Simulation summary

HISS gives hydrogen at an interstitial site near the junction of orthorhombic-phase Hf0.5Zr0.5O2(100) and amorphous SiO2 (amorphous SiO2 layer, 2.7 Å away from interface 2, bonded to 1 oxygen when the charge is +1, and to 1 silicon and 1 zirconium when it is -1) (remark: one site in one model; its depth differs with its charge; the same calculation in HSE06 missed its lab check) a CTL (+1/-1) relative to the o-Hf0.5Zr0.5O2 VBM of 5.11 eV.